## rock-salt MgO, Os replacing Mg (OsMg), charge -1, spin 1/2, about D4h symmetry, nucleus: Mg with 6 O at 2.07 to 2.16 Å, 2.94 Å from the atom with the most spin, mean of 8 alike
PBEsol on HSE06 geometries results
²⁵Mg quadrupolar coupling constant CQ: 2.44 MHz
net spin within the atom's Voronoi cell: 0.005 electrons